DFT results

Q: What does PET-MAD-S 1.6 (machine-learned potential) give for Hg2SnSiAs4 (space group #121)?
A: The bulk elastic modulus is 62 GPa.

Task: estimate the GGA-PBEsol result for Li4PtO4 (space group I4/m) (remark: doubtful: the cell is unstable against strain in DFT).
Answer: bulk elastic modulus 46 GPa

Q: What does SevenNet-0 (machine-learned potential) give for MoIrCo6 (space group #123)?
A: The bulk elastic modulus is 283 GPa.

Q: What does HSE give for LiVPtHg (space group F-43m) (on the lattice of LiVPtZn)?
A: The bulk elastic modulus is 261 GPa.

Task: estimate the GGA-PBEsol result for GdC2 (space group #15).
Answer: bulk elastic modulus 100 GPa

Q: What does PET-OMat-S (machine-learned potential) give for IrRhGe4 (space group #123)?
A: The bulk elastic modulus is 125 GPa.

Task: estimate the r²SCAN result for Gd2Au2In (space group #127).
Answer: bulk elastic modulus 86 GPa

Q: What does PET-OMat-S (machine-learned potential) give for NiFe8Pt3 (space group #10)?
A: The bulk elastic modulus is 137 GPa.

Q: What does r²SCAN give for Mg8SeTe7 (space group #25)?
A: The bulk elastic modulus is 39 GPa.

Q: What does PET-OMat-S (machine-learned potential) give for Mn4NiIn5 (space group #123)?
A: The bulk elastic modulus is 68 GPa.

Task: estimate the SevenNet-l3i5 (machine-learned potential) result for Ni3Ag (space group #25).
Answer: bulk elastic modulus 166 GPa

Q: What does GGA-PBEsol give for Ni2CuAl4 (space group #166)?
A: The bulk elastic modulus is 112 GPa.

Task: estimate the GGA-PBEsol result for Sc2Rh4ZnAl (space group #166) (lattice fixed to that of Sc2Rh4ZnSn).
Answer: bulk elastic modulus 140 GPa

Q: What does GGA-PBEsol give for KAsH4 (space group #5)?
A: The bulk elastic modulus is 12 GPa.

Task: estimate the PET-OMat-S (machine-learned potential) result for WHfO4 (space group #198).
Answer: bulk elastic modulus 5 GPa

Task: estimate the SevenNet-l3i5 (machine-learned potential) result for HfZrNi4 (space group #216).
Answer: bulk elastic modulus 178 GPa

Task: estimate the HSE result for FrTlMnF5 (space group #47).
Answer: bulk elastic modulus 22 GPa

Task: estimate the MACE-MPA-0 (machine-learned potential) result for VSn3S4Te4 (space group #5).
Answer: bulk elastic modulus 24 GPa

Task: estimate the Stillinger-Weber (force field) result for HgZn4S3Se2 (space group #44).
Answer: bulk elastic modulus 76 GPa

Q: What does MACE-MPA-0 (machine-learned potential) give for Zr3Pd2PtIn3 (space group P-62m)?
A: The bulk elastic modulus is 113 GPa.

Task: estimate the r²SCAN+D3(BJ) result for C6H12N4O8Ge (space group #2).
Answer: bulk elastic modulus 9 GPa

Task: estimate the HSE06+D3(BJ) result for 2H-NbSe2 (remark: doubtful: a label or description may not fit the structure that was computed).
Answer: bulk elastic modulus 60 GPa
Experimentally, it has a bulk modulus of 41 GPa.

Task: estimate the MACE-MPA-0 (machine-learned potential) result for TiMnFe2 (space group #123).
Answer: bulk elastic modulus 159 GPa

Q: What does rVV10 give for Mo2VReS8 (space group #44)?
A: The bulk elastic modulus is 57 GPa.